Computed values

[r2SCAN-D4//ωB97X-D3(BJ)] gaseous ScF3, name: scandium trifluoride (remark: not checked against measurements): vertical ionization energy = 13.09 eV, vertical electron affinity = 0.88 eV, adiabatic electron affinity = 1.06 eV, anion vertical detachment energy = 1.29 eV
[r2SCAN + Boltzmann transport with a constant mean free path] ZrCo6Ge6 (P6/mmm), r2SCAN structure (remark: this method missed its lab check; the bands' parts of the mean Hall coefficient nearly cancel, so unequal scattering could change even its sign; so anisotropic that a polycrystal's value can lie far from the mean): apparent carrier density from the size of the mean Hall coefficient at 295 K = 2.85 ×10²² cm⁻³, Hall mobility at 295 K per nm of mean free path = 1.43 cm²/(V s)
[ωB97M-V//ωB97X-D3(BJ)] reactant complex of the gas-phase ligand exchange Ir(MeCp)(cod) + AlH3 → IrH(cod) + AlH2(MeCp), singlet; cod: 1,5-cyclooctadiene (remark: not checked against measurements): enthalpy at 298 K relative to the separated reactants = -70.1 kJ/mol
[r2SCAN-D4//ωB97X-D3(BJ)] the gas-phase dissociative ionization e⁻ + GaMe(NMe3) → GaMe + NMe3⁺ + 2 e⁻ (remark: not checked against measurements): thermochemical threshold energy at 0 K = 7.98 eV
[r2SCAN+rVV10] one Ga atom on free-standing monolayer 1H-MoS2 with one S vacancy in the upper face, where it lands from below: Bader charge of Ga = 0.67 e, Hirshfeld moment of Ga = 0.00 μB, net spin moment = 1 μB, shortest Ga-S distance = 2.62 Å, shortest Ga-Mo distance = 3.36 Å
[HSE06 on r2SCAN geometries] am-InGaZnO4, Zn atom (bonded to 5 O; 3.54 Å from the defect) at an O vacancy holding one H (charge +1; as H on metal; the missing O was bonded to 1 In, 2 Ga and 1 Zn; nearest metals Ga at 1.9 Å, Zn at 2.1 Å, In at 2.3 Å, Ga at 2.5 Å and Ga at 2.9 Å) (remark: such values missed their lab check; a learned potential made the glass): quadrupole coupling C_Q of ⁶⁷Zn = -17.4 MHz
[r2SCAN+rVV10] CF adsorbed on bare Ge(100), with buckled dimers (p(2×2)), coverage 0.78 per nm², reacted: its C on 2 Ge, inserted into a surface bond, and in the surface 1 Ge-Ge bond opened (remark: this method missed its lab check; other products may be lower): reactive adsorption energy from the gas (negative if exothermic) = -2.85 eV
[harmonic transition-state theory on rev-vdW-DF2] surface reaction CH2CCHCCH_ads → CHCCHCCH_ads + H_ads on single-crystal Mo(321) (remark: this method missed its lab check on barriers): log10 of the forward rate constant in s⁻¹ (200 °C) = 10.0, log10 of the forward rate constant in s⁻¹ (300 °C) = 10.4, log10 of the forward rate constant in s⁻¹ (400 °C) = 10.8, log10 of the backward rate constant in s⁻¹ (300 °C, per site at unit coverages) = 5.4, log10 of the reaction probability per collision from the gas (300 °C) = 0.0
[r2SCAN-D4//ωB97X-D3(BJ)] the gas-phase ion-pair formation e⁻ + CoH2F → CoH2⁺ (rearranged) + F⁻ + e⁻ (remark: not checked against measurements; a ground state's spin is unsure; a species has a lower, rearranged form): thermochemical threshold energy at 0 K = 8.02 eV
[r2SCAN+rVV10] wurtzite-structure AlN containing 8.33 at.% calcium and 8.33 at.% zirconium relative to total cations, (0001)-oriented film at +2% biaxial strain, single Al40Ca4Zr4N48 special quasirandom structure: effective coordination number of Al = 3.9, mean bond length of Al = 1.918 Å, effective coordination number of Ca = 4.1, mean bond length of Ca = 2.277 Å, effective coordination number of Zr = 4.1, mean bond length of Zr = 2.087 Å
[scalar-relativistic r2SCAN] two-atom system of uncharged Be and Hf in free space, lowest state found, φ defined by V(r) = (Z_1Z_2e²/4πε_0r)φ(r) (remark: not checked against measurements; lacks spin-orbit coupling, which matters here): screening function (1.3 Å apart) = 0.00302, screening function (1.4 Å apart) = 0.00220, screening function (1.5 Å apart) = 0.00161, screening function (1.6 Å apart) = 0.00117, screening function (1.8 Å apart) = 0.000588, screening function (2 Å apart) = -0.000101
[RPBE//rev-vdW-DF2] reaction C2H6* → 2 CH3* on Al-terminated γ-TiAl(110): activation barrier from the adsorbed reactant = 3.06 eV, energy of the transition state relative to the gas-phase reactant = 3.13 eV
[HISS + transition-state theory with a kT/h prefactor] an O vacancy near the interface of amorphous Al2O3 on bixbyite In2O3(001), 1.1 Å into the amorphous Al2O3 from interface 2, total charge +1, reaction: H in the O vacancy → the vacancy + H on a nearby anion (remark: one path at one site in one model; an end point may not be fully relaxed; more than one step, with one saddle converged; the path dips below its start; not checked against measurements): log10 of the zero-point-corrected forward rate per second (at 125 °C) = -13.2, log10 of the zero-point-corrected forward rate per second (at 400 °C) = -2.3
[ωB97X-D3(BJ)] gaseous Ir(Me-amd)(CO)2⁺, doublet, cation of: dicarbonyl(N,N'-dimethylacetamidinato)iridium: zero-point energy = 4.049 eV
[CCSD(T)//ωB97X-D3(BJ)] gas-phase dissociation disilazane → SiH3NH + SiH3 (remark: not checked against measurements): bond dissociation energy at 0 K = 4.65 eV
[harmonic transition-state theory on rev-vdW-DF2] HN(CH3)2* dissociation to N(CH3)2* and H* on C54-phase TiSi2(131) with mixed Si/Ti termination (indexed with a < b < c) (remark: this method missed its lab check on barriers): log10 of the forward rate constant in s⁻¹ (200 °C) = 5.4, log10 of the forward rate constant in s⁻¹ (300 °C) = 6.7, log10 of the forward rate constant in s⁻¹ (400 °C) = 7.7, log10 of the backward rate constant in s⁻¹ (300 °C, per site at unit coverages) = 6.7, log10 of the reaction probability per collision from the gas (300 °C) = 0.0
[DD-RSH-CAM] MgO, Li_Mg center (remark: a lower state may be missing; the carriers may be the host's own; a charge may not be stable; the host's gap may be too wide; this method missed its lab check): transition level above valence band (+1/0) = 1.05 eV, transition level below conduction band (+1/0) = 7.48 eV
[LAK] oxygen vacancy in an O-rich Ru(0001)/a-SiO2/Ru(0001) stack (1.1 additional O per nm²), in a-SiO2, 8.3 Å from the outermost atomic plane of the electrode at interface 1, coordinated by 2 Si, 10.5×10¹³ cm⁻² (remark: one site in one model; not checked against measurements): formation energy at the electrode's Fermi level (against O2 molecules) = 5.56 eV, scavenging energy to move this site's O into the electrode (negative if favourable) (between the electrode's inner atoms) = 6.42 eV, energy to move this site's O to the nearer interface (negative if favourable) = 2.49 eV
[HSE06 (partly with r2SCAN force constants) + T-matrix and Boltzmann transport] 4H-carborundum, Mn-on-C substitution, 4H polytype, quasi-cubic (k) C site, charge +2, 3 unpaired electrons, Mn relaxed off the site, like an interstitial beside a vacancy, no free-carrier scattering, averaged over directions (remark: the same calculation in r2SCAN missed its lab check on dopants that give free carriers; the defect's scattering is probably a little low; leaves out scattering by the defect's spin or reorientation; rough, as it's largely extrapolated to long waves; from a small supercell, whose images affect the defect strongly): lattice thermal conductivity at 300 K (1e21 defects/cm³) = 59.0 W/(m K)
[RPBE] interstitial nitrogen at the commensurate interface between C54-phase TiSi2(001) and titanium-terminated TiN(111), one solute atom per 1.38 nm², matched at 7:19 surface cells, rotated by 4.2°, TiN strained by -3.1% and -3.6%, with a the shortest axis and c the longest (remark: the same calculation in r2SCAN missed its lab check; an idealized interface, with no sites tried inside the TiN; the host has moments that may be an artifact; the interface was relaxed in a higher electronic state; the conductor would break within itself first): Rice-Wang change in the work of separation per solute atom (negative if embrittling) (solute on the TiN fracture surface) = -0.89 eV
[LAK on r2SCAN geometries] amorphous In-Ga-Zn oxide (In:Ga:Zn = 1:2:1), In atom (neighbours O at 2.10, 2.17, 2.17, 2.25, 2.28 and 2.38 Å; nearest metal Ga at 3.05 Å; 4.31 Å from the defect) at an O vacancy (charge +1; the missing O was bonded to 1 In and 2 Ga; nearest metals Ga at 1.6 Å, Ga at 2.8 Å, In at 2.8 Å, In at 2.9 Å and Zn at 3.2 Å) (remark: not checked against measurements; a learned potential made the glass; the isotropic part lacks core polarization; this form is never the stable one in HSE06): isotropic ¹¹⁵In hyperfine coupling = 99.0 MHz, principal ¹¹⁵In hyperfine value (smallest in size) = 98.0 MHz, principal ¹¹⁵In hyperfine value (middle in size) = 98.0 MHz, principal ¹¹⁵In hyperfine value (largest in size) = 101 MHz
[scalar-relativistic LDA] two-atom system of uncharged P and Au in free space, head-on approach along the lowest potential curve found, at the stated c.m. energy (remark: not checked against measurements): distance of closest approach (at 1000 eV) = 0.587 Å, distance of closest approach (at 3000 eV) = 0.4121 Å
[HSE06 on r2SCAN geometries] amorphous 2:2:1 indium-gallium-zinc oxide, In atom (bonded to 5 O at 2.06 to 2.15 Å), no defects, quench #5 (remark: such values missed their lab check, which had only other elements; a learned potential made the glass): quadrupole coupling C_Q of ¹¹⁵In = 170 MHz
[DFT (r2SCAN)] atom of chlorine replacing aluminum at the coincidence interface joining the (110) face of NiAl to the (0001) face of ruthenium, 0.93 nm² of interface per solute atom, supercell with 8:15 surface cells, rotation angle 30°, in-plane strains in Ru of -0.2% and -2.2% (remark: not checked against measurements; an idealized interface, with no sites tried inside the Ru; the conductor would break within itself first): free-surface segregation energy from a substitutional site in bulk NiAl (negative if bound) (solute on the Ru fracture surface) = -4.09 eV